DFT results

Crystal & Case & Method & Remark & Result \\
\hline
non-crystalline In–Ga–Zn oxide with [In]:[Ga]:[Zn] = 4:2:3 & O atom (bonded to 2 In and 2 Zn; 2.62 Å from the defect) at an O vacancy with one H 3.5 Å away (charge -1; as H on metal; the missing O was bonded to 3 In and 1 Zn; the metals nearest to the vacant site are In at 1.9 Å, In at 2.2 Å, In at 2.2 Å, In at 2.4 Å and Zn at 2.9 Å) & HSE06 on r2SCAN geometries & such values missed their lab check; a learned potential made the glass; it may ionize in a larger cell; metals trap two of the electrons, and in HSE06 such forms are almost never as stable as charge +1 & oxygen-17 quadrupolar coupling C_Q 3.15 MHz \\
non-crystalline In-Zn oxide of metal composition In:Zn = 1:2 & O atom (bonded to 4 In at 2.12 to 2.34 Å), defect-free, melt-quenched sample 4 & r2SCAN & such values missed their lab check; a learned potential made the glass & oxygen-17 quadrupolar coupling C_Q 2.56 MHz; quadrupole asymmetry parameter η 0.43 \\
non-crystalline In-Ga oxide of metal composition In:Ga = 2:1 & O atom (bonded to 2 In and 2 Ga at 1.85 to 2.23 Å), defect-free, melt-quenched sample 8 & r2SCAN & such values missed their lab check; a learned potential made the glass & oxygen-17 quadrupolar coupling C_Q 2.85 MHz; quadrupole asymmetry parameter η 0.41 \\
amorphous Ga-Zn oxide (Ga:Zn = 5:1) & O atom (bonded to 3 Ga at 1.85 to 1.95 Å) (the higher in coupling of 2 such), defect-free, quenched sample 8 & HSE06 on r2SCAN geometries & such values missed their lab check; a learned potential made the glass & oxygen-17 quadrupolar coupling C_Q 5.60 MHz \\
non-crystalline In-Ga oxide of metal composition In:Ga = 1:2 & O atom (neighbours Ga at 1.90 Å (which has 4 O), Ga at 1.97 Å (5 O), In at 2.20 Å (5 O), In at 2.24 Å (6 O); 2.45 Å from the defect) at an O vacancy holding one H (charge +1; as H on metal; the missing O was bonded to 1 In and 2 Ga; nearest metals Ga at 1.7 Å, In at 2.0 Å, Ga at 2.6 Å, Ga at 3.3 Å and In at 3.4 Å) & HSE06 on r2SCAN geometries & such values missed their lab check; a learned potential made the glass & oxygen-17 quadrupolar coupling C_Q 2.68 MHz; quadrupole asymmetry parameter η 0.79 \\
amorphous In-Ga-Zn oxide (In:Ga:Zn = 1:1:4) & O atom (bonded to 1 In, 1 Ga and 2 Zn; 3.47 Å from the defect) at an O vacancy (charge +2; the missing O was bonded to 1 Ga and 2 Zn; nearest metals Zn at 2.1 Å, Zn at 2.3 Å, Ga at 2.9 Å, Zn at 3.1 Å and Zn at 3.2 Å) & LAK on r2SCAN geometries & such values missed their lab check; a learned potential made the glass & oxygen-17 quadrupolar coupling C_Q -1.59 MHz \\
non-crystalline In–Ga–Zn oxide with [In]:[Ga]:[Zn] = 3:2:1 & O atom (bonded to 2 In and 2 Ga; 4.00 Å from the defect) at an O vacancy with one H 6.8 Å away (charge +1; as H on metal; the missing O was bonded to 2 In, 1 Ga and 1 Zn; the metals nearest to the vacant site are Zn at 1.9 Å, In at 1.9 Å, Ga at 2.3 Å, In at 2.5 Å and In at 3.4 Å) & HSE06 on r2SCAN geometries & such values missed their lab check; a learned potential made the glass; includes a lasting rearrangement of the glass & oxygen-17 quadrupolar coupling C_Q -3.55 MHz \\
amorphous In-Ga-Zn oxide (In:Ga:Zn = 1:3:6) & O atom (bonded to 1 Ga and 2 Zn at 1.81 to 1.97 Å) (the higher in coupling of 2 such), defect-free, quenched sample 8 & HSE06 on r2SCAN geometries & such values missed their lab check; a learned potential made the glass & oxygen-17 quadrupolar coupling C_Q 4.77 MHz \\
amorphous Ga-Zn oxide (Ga:Zn = 2:1) & O atom (bonded to 2 Ga and 1 Zn; 3.42 Å from the defect) at an O vacancy with one H 2.2 Å away (charge -1; as H on metal; the missing O was bonded to 2 Ga and 1 Zn; the metals nearest to the vacant site are Ga at 1.2 Å, Zn at 1.9 Å, Ga at 2.4 Å, Ga at 2.7 Å and Zn at 3.1 Å) & HSE06 on r2SCAN geometries & such values missed their lab check; a learned potential made the glass; metals trap two of the electrons & oxygen-17 quadrupolar coupling C_Q 6.50 MHz \\
amorphous In-Ga oxide (In:Ga = 1:5) & O atom (bonded to 2 In and 1 Ga; 2.57 Å from the defect) at interstitial H (charge -1; as H on metal; nearest metals Ga at 1.6 Å, In at 2.3 Å, Ga at 3.0 Å, In at 3.1 Å and Ga at 3.2 Å) & LAK on r2SCAN geometries & such values missed their lab check; a learned potential made the glass; usually not the lowest form at this charge & oxygen-17 quadrupolar coupling C_Q 5.50 MHz \\
non-crystalline In–Ga–Zn oxide with [In]:[Ga]:[Zn] = 5:1:3 & O atom (bonded to 3 In and 1 Zn; 2.99 Å from the defect) at an O vacancy (charge +2; the missing O was bonded to 2 In and 2 Zn; nearest metals In at 2.1 Å, Zn at 2.4 Å, In at 2.5 Å, Zn at 2.7 Å and Zn at 2.9 Å) & LAK on r2SCAN geometries & such values missed their lab check; a learned potential made the glass; includes a lasting rearrangement of the glass & oxygen-17 quadrupolar coupling C_Q -1.78 MHz \\
amorphous Ga-Zn oxide (Ga:Zn = 1:1) & O atom (bonded to 3 Ga; 2.78 Å from the defect) at an O vacancy holding two H (charge +2; as one H on metal and a hydroxyl; the missing O was bonded to 2 Ga and 1 Zn; nearest metals Ga at 1.5 Å, Zn at 2.4 Å, Ga at 2.5 Å, Zn at 3.1 Å and Zn at 3.3 Å) & LAK on r2SCAN geometries & such values missed their lab check; a learned potential made the glass & oxygen-17 quadrupolar coupling C_Q 5.68 MHz \\
non-crystalline In–Ga–Zn oxide with [In]:[Ga]:[Zn] = 1:3:2 & O atom (bonded to 1 In and 2 Ga; to 1 In, 2 Ga and 1 Zn without the defect; 3.78 Å from the defect) at an O vacancy with one H 3.9 Å away (charge -1; as H on metal; the missing O was bonded to 2 Ga and 1 Zn; the metals nearest to the vacant site are Zn at 1.2 Å, Ga at 1.8 Å, Ga at 2.2 Å, Zn at 3.1 Å and Zn at 3.6 Å) & LAK on r2SCAN geometries & such values missed their lab check; a learned potential made the glass; metals trap two of the electrons, and in HSE06 such forms are almost never as stable as charge +1; includes a lasting rearrangement of the glass & oxygen-17 quadrupolar coupling C_Q 3.71 MHz \\
non-crystalline In-Zn oxide of metal composition In:Zn = 5:1 & O atom (bonded to 3 In and 1 Zn; 3.56 Å from the defect) at two interstitial H from a split H2 (charge 0; as one H on metal and a hydroxyl; the metals nearest to either H are In at 1.8 Å, Zn at 2.3 Å, Zn at 2.4 Å, In at 2.8 Å and In at 2.8 Å) & r2SCAN & such values missed their lab check; a learned potential made the glass & oxygen-17 quadrupolar coupling C_Q 1.37 MHz; quadrupole asymmetry parameter η 0.58 \\
non-crystalline Ga-Zn oxide of metal composition Ga:Zn = 1:5 & O atom (bonded to 4 Zn; 3.81 Å from the defect) at interstitial H (charge -1; as a hydroxyl; nearest metals Ga at 2.4 Å, Zn at 2.4 Å, Zn at 2.8 Å, Zn at 3.0 Å and Zn at 3.1 Å) & HSE06 on r2SCAN geometries & such values missed their lab check; a learned potential made the glass; metals trap two of the electrons, and in HSE06 such forms are almost never as stable as charge +1; includes a lasting rearrangement of the glass; the sign means little, as η is near 1 & oxygen-17 quadrupolar coupling C_Q 2.43 MHz \\
non-crystalline In–Ga–Zn oxide with [In]:[Ga]:[Zn] = 4:1:1 & O atom (bonded to 1 In, 1 Ga and 1 Zn at 1.82 to 2.23 Å), defect-free, melt-quenched sample 7 & HSE06 on r2SCAN geometries & such values missed their lab check; a learned potential made the glass & oxygen-17 quadrupolar coupling C_Q 6.19 MHz \\
non-crystalline In–Ga–Zn oxide with [In]:[Ga]:[Zn] = 10:1:1 & O atom (bonded to 3 In; 4.00 Å from the defect) at an O vacancy with one H 3.3 Å away (charge -1; as H on metal; the missing O was bonded to 2 Ga and 1 Zn; the metals nearest to the vacant site are Ga at 1.6 Å, In at 2.0 Å, Ga at 2.2 Å, Zn at 3.3 Å and In at 3.7 Å) & HSE06 on r2SCAN geometries & such values missed their lab check; a learned potential made the glass; it may ionize in a larger cell; metals trap two of the electrons, and in HSE06 such forms are almost never as stable as charge +1; includes a lasting rearrangement of the glass & oxygen-17 quadrupolar coupling C_Q 5.07 MHz \\
amorphous Ga-Zn oxide (Ga:Zn = 1:2) & O atom (bonded to 1 Ga and 3 Zn; 3.38 Å from the defect) at an O vacancy (charge 0; the missing O was bonded to 3 Ga; nearest metals Ga at 1.4 Å, Ga at 1.7 Å, Ga at 2.4 Å, Zn at 3.4 Å and Zn at 3.7 Å) & r2SCAN & such values missed their lab check; a learned potential made the glass; includes a lasting rearrangement of the glass; the sign means little, as η is near 1 & oxygen-17 quadrupolar coupling C_Q 3.33 MHz; quadrupole asymmetry parameter η 0.98 \\
non-crystalline In–Ga–Zn oxide with [In]:[Ga]:[Zn] = 2:3:1 & O atom (bonded to 1 In and 2 Ga; 3.04 Å from the defect) at interstitial H (charge -1; as a hydroxyl; nearest metals Ga at 2.6 Å, Ga at 2.6 Å, Ga at 2.8 Å, Ga at 3.4 Å and Zn at 3.4 Å) & HSE06 on r2SCAN geometries & such values missed their lab check; a learned potential made the glass; it may ionize in a larger cell; metals trap two of the electrons, and in HSE06 such forms are almost never as stable as charge +1 & oxygen-17 quadrupolar coupling C_Q 5.22 MHz \\
amorphous In-Ga-Zn oxide (In:Ga:Zn = 2:1:3) & O atom (bonded to 1 In, 1 Ga and 1 Zn; 2.98 Å from the defect) (the lower in coupling of 2 such) at an O vacancy (charge 0; the missing O was bonded to 3 In and 1 Zn; nearest metals Zn at 1.9 Å, In at 1.9 Å, In at 2.1 Å, In at 2.3 Å and Ga at 3.3 Å) & LAK on r2SCAN geometries & such values missed their lab check; a learned potential made the glass & oxygen-17 quadrupolar coupling C_Q 4.57 MHz \\
non-crystalline In–Ga–Zn oxide with [In]:[Ga]:[Zn] = 3:1:1 & O atom (neighbours Ga at 1.90 Å (which has 4 O), In at 2.09 Å (5 O), In at 2.22 Å (6 O), In at 2.43 Å (6 O); 2.0 Å from the defect) at an O vacancy (charge +2; the missing O was bonded to 2 In and 1 Ga; nearest metals Ga at 1.7 Å, In at 2.1 Å, In at 2.3 Å, In at 3.2 Å and Ga at 3.3 Å) & HSE06 on r2SCAN geometries & such values missed their lab check; a learned potential made the glass & oxygen-17 quadrupolar coupling C_Q 2.91 MHz; quadrupole asymmetry parameter η 0.54 \\
amorphous In-Zn oxide (In:Zn = 1:1) & O atom (bonded to 2 In and 2 Zn; 2.81 Å from the defect) at an O vacancy (charge +2; the missing O was bonded to 2 In and 2 Zn; nearest metals In at 2.4 Å, In at 2.7 Å, Zn at 2.7 Å, Zn at 2.7 Å and Zn at 2.7 Å) & r2SCAN & such values missed their lab check; a learned potential made the glass & oxygen-17 quadrupolar coupling C_Q -2.44 MHz; quadrupole asymmetry parameter η 0.10 \\
non-crystalline In–Ga–Zn oxide with [In]:[Ga]:[Zn] = 2:1:2 & O atom (bonded to 2 In and 1 Zn; 1.86 Å from the defect) at interstitial H (charge +1; as a hydroxyl; nearest metals In at 2.5 Å, In at 2.5 Å, In at 2.7 Å, Zn at 3.0 Å and In at 3.3 Å) & LAK on r2SCAN geometries & such values missed their lab check; a learned potential made the glass & oxygen-17 quadrupolar coupling C_Q 3.72 MHz \\
non-crystalline In-Zn oxide of metal composition In:Zn = 2:1 & O atom (bonded to 2 In and 2 Zn; 3.55 Å from the defect) at an O vacancy (charge 0; the missing O was bonded to 3 In; nearest metals In at 1.7 Å, In at 2.1 Å, In at 3.4 Å, In at 3.6 Å and In at 3.8 Å) & r2SCAN & such values missed their lab check; a learned potential made the glass; it may ionize in a larger cell; the sign means little, as η is near 1 & oxygen-17 quadrupolar coupling C_Q 3.40 MHz; quadrupole asymmetry parameter η 0.98 \\
non-crystalline In–Ga–Zn oxide with [In]:[Ga]:[Zn] = 3:1:2 & O atom (bonded to 2 In and 1 Ga; 3.80 Å from the defect) at an O vacancy with one H 4.0 Å away (charge -1; as H on metal; the missing O was bonded to 2 In and 2 Zn; the metals nearest to the vacant site are In at 1.3 Å, In at 1.7 Å, In at 2.8 Å, Zn at 3.8 Å and Ga at 3.8 Å) & LAK on r2SCAN geometries & such values missed their lab check; a learned potential made the glass; metals trap two of the electrons, and in HSE06 such forms are almost never as stable as charge +1 & oxygen-17 quadrupolar coupling C_Q 4.45 MHz \\
low-density a-InGaZnO$_4$ (ρ = 5.53 g/cm³) & O atom (bonded to 2 In and 2 Zn; 3.96 Å from the defect) at two interstitial H from a split H2 (charge 0; as one H on metal and a hydroxyl; the metals nearest to either H are Zn at 1.6 Å, Ga at 2.4 Å, Zn at 2.5 Å, Ga at 2.6 Å and Zn at 2.7 Å) & HSE06 on r2SCAN geometries & such values missed their lab check; a learned potential made the glass & oxygen-17 quadrupolar coupling C_Q 1.72 MHz \\
non-crystalline In–Ga–Zn oxide with [In]:[Ga]:[Zn] = 1:2:1 & O atom (bonded to 1 In, 2 Ga and 1 Zn; 3.78 Å from the defect) at an O vacancy (charge 0; the missing O was bonded to 1 In, 1 Ga and 1 Zn; nearest metals Ga at 1.7 Å, In at 1.8 Å, Zn at 1.9 Å, Ga at 3.7 Å and In at 4.0 Å) & r2SCAN & such values missed their lab check; a learned potential made the glass & oxygen-17 quadrupolar coupling C_Q 3.96 MHz; quadrupole asymmetry parameter η 0.09 \\
non-crystalline In-Zn oxide of metal composition In:Zn = 1:5 & O atom (bonded to 4 Zn; 3.20 Å from the defect) at an O vacancy (charge +2; the missing O was bonded to 2 In and 2 Zn; nearest metals Zn at 2.0 Å, In at 2.4 Å, Zn at 2.6 Å, In at 2.9 Å and Zn at 3.3 Å) & LAK on r2SCAN geometries & such values missed their lab check; a learned potential made the glass & oxygen-17 quadrupolar coupling C_Q -1.47 MHz \\
amorphous In-Ga-Zn oxide (In:Ga:Zn = 1:4:1) & O atom (bonded to 1 In and 2 Ga at 1.85 to 2.11 Å) (the lower in coupling of 2 such), defect-free, quenched sample 7 & r2SCAN & such values missed their lab check; a learned potential made the glass & oxygen-17 quadrupolar coupling C_Q 5.15 MHz; quadrupole asymmetry parameter η 0.65 \\
non-crystalline In-Ga oxide of metal composition In:Ga = 3:1 & O atom (bonded to 3 In and 1 Ga at 1.83 to 2.30 Å), defect-free, melt-quenched sample 6 & r2SCAN & such values missed their lab check; a learned potential made the glass & oxygen-17 quadrupolar coupling C_Q -2.66 MHz; quadrupole asymmetry parameter η 0.67 \\
amorphous In-Ga-Zn oxide (In:Ga:Zn = 5:1:6) & O atom (bonded to 3 In and 1 Zn; 3.08 Å from the defect) at an O vacancy with one H 3.3 Å away (charge -1; as H on metal; the missing O was bonded to 2 In and 2 Zn; the metals nearest to the vacant site are In at 1.6 Å, Zn at 1.8 Å, Zn at 2.0 Å, Zn at 2.3 Å and Zn at 3.6 Å) & r2SCAN & such values missed their lab check; a learned potential made the glass; it may ionize in a larger cell; metals trap two of the electrons, and in HSE06 such forms are almost never as stable as charge +1 & oxygen-17 quadrupolar coupling C_Q 1.84 MHz; quadrupole asymmetry parameter η 0.56 \\
non-crystalline In-Ga oxide of metal composition In:Ga = 1:1 & O atom (bonded to 3 In and 1 Ga; 3.93 Å from the defect) at interstitial H (charge +1; as a hydroxyl; nearest metals In at 2.5 Å, Ga at 2.5 Å, Ga at 2.7 Å, Ga at 3.1 Å and Ga at 3.1 Å) & HSE06 on r2SCAN geometries & such values missed their lab check; a learned potential made the glass; includes a lasting rearrangement of the glass & oxygen-17 quadrupolar coupling C_Q -1.85 MHz \\